{"compound": "sapphire (aluminum(III) oxide)", "system": "C atom occupying an O lattice site, charge q = 0, 2S = 2", "method": "PBEsol", "on-site force constant of C along the softest direction [eV/Å²]": 6.1, "middle eigenvalue of the on-site force-constant matrix of C [eV/Å²]": 15.4, "on-site IFC of C (stiffest axis) [eV/Å²]": 28.8}
{"compound": "wurtzite indium mononitride", "space_group": "P6₃mc", "system": "C atom occupying an In lattice site, defect charge +1, C relaxes away from the ideal site", "method": "r2SCAN", "on-site force constant of C along the softest direction [eV/Å²]": 19.3, "middle eigenvalue of the on-site force-constant matrix of C [eV/Å²]": 31.7, "on-site IFC of C (stiffest axis) [eV/Å²]": 34.0}